Simulation summary

tetragonal Ti₄FePt₅ in P4/mmm / r2SCAN / site moments (Fe): 3.02 μB